Simulation summary

amorphous InGaZnO4 (cooled at 270 K/ps), Zn atom (bonded to 4 O; 3.54 Å from the defect) at an O vacancy holding two H (charge 0; as two H on metals; the missing O was bonded to 2 In and 1 Ga; nearest metals Ga at 1.8 Å, In at 2.3 Å, Zn at 2.8 Å, In at 2.9 Å and Zn at 3.5 Å) | r2SCAN meta-GGA (remark: such values missed their lab check; a learned potential made the glass; includes a lasting rearrangement of the glass) | quadrupole coupling C_Q of ⁶⁷Zn: -9.2 MHz | field-gradient asymmetry η: 0.40